DFT results

Ba2 Ga1 Ni1 in Amm2, orthorhombic was studied in r²SCAN+rVV10, where its shear modulus μ equals 5 GPa and its elastic modulus (E) equals 15 GPa.
Within r²SCAN, anti-ThCr2Si2-type Er2BiO2(001) surface is found to have an E_surf of 1.02 J/m^2.
Within r²SCAN+U with the gap of HSE06, with independent particles, O'3-NaNiO2 is found to have an Im(ñ) of the film at 248 nm of 1.08 and a film refractive index at 248 nm of 2.23.
Au3 Bi4 Nd3 in I-43d, cubic was studied in r²SCAN, where its r2SCAN electronic dielectric constant equals 30.03.
ordered Mg0.25Hg0.75S in P-43m, cubic was studied in AMSET without the carriers' screening of phonons (r²SCAN's bands fitted to HSE06's, with spin-orbit coupling), where its AMSET-calculated hole mobility μ_h at 900 K equals 3 cm2/V·s, its peak thermoelectric power factor (PF) for holes calculated with AMSET at 900 K equals 14.7 μW/(cm K²), its Seebeck coefficient calculated with AMSET at 900 K and a hole concentration of 10¹⁹ cm⁻³ equals 561 μV K⁻¹, its figure of merit zT at 900 K and optimal hole doping, using an assumed value of κ_l equals 0.83, its AMSET hole mobility along the second-best axis at 900 K equals 3 cm2/V·s and its polar optical phonon scattering rate of holes in the pure crystal at 900 K equals 509.8 per ps.
Within HSE, Mg6 S1 Se5 in C2/m, monoclinic is found to have a phonon thermal conductivity along a at room temperature from the BTE with HSE06 force constants of 4.89 W/(m K), a HSE06-BTE κ_l ∥ b at room temperature of 3.54 W/(m K), a lattice thermal conductivity along the c axis at room temperature (BTE, HSE06) of 4.68 W/(m K), a MFP below which phonons contribute 50% of κ_lat at room temperature (HSE06, BTE) of 34.4 nm, an isotopically pure mean κ_L at room temperature (HSE06, BTE) of 4.35 W/(m K) and a Γ_4ph/Γ_total of heat-carrying phonons (HSE06, 300 K) of 11 %.
RaAg2GeS4 in I222 (element: Ge) was studied in r²SCAN+rVV10, harmonic, where its r2SCAN-calculated lowest optical vibrational frequency at Γ (minus sign for imaginary modes) equals 42 1/cm, its ω_max(Γ) (r2SCAN, no LO-TO splitting) equals 387 1/cm, its DFT (r2SCAN) frequency of the lowest-lying period-doubling lattice mode (imaginary taken as negative) equals 31 1/cm, its r2SCAN most negative phonon frequency (0 if no imaginary modes) equals 0 1/cm, its highest r2SCAN phonon frequency equals 406 1/cm and its ⟨ω_ph⟩ (r2SCAN) equals 170 1/cm.
Within HSE, P2 S6 Sn1 in R3, rhombohedral is found to have a computed direct band gap of 2.37 eV.
Nd1 O9 Ta3 in P21/m, monoclinic was studied in G0W0 from r²SCAN (remark: 4f levels left out), where its computed G0W0 direct quasiparticle gap equals 5.31 eV.
Ga4GeSb2Te in I-4 was studied in HSE, where its computed energy band gap equals 0.83 eV.
antiperovskite La3InN was studied in r²SCAN, where its shear modulus μ equals 45 GPa and its elastic modulus (E) equals 112 GPa.
Cu2 Mg1 Si1 Te4 in I-4, tetragonal was studied in r²SCAN+rVV10, where its average volume per atom equals 27.4 Å3/atom.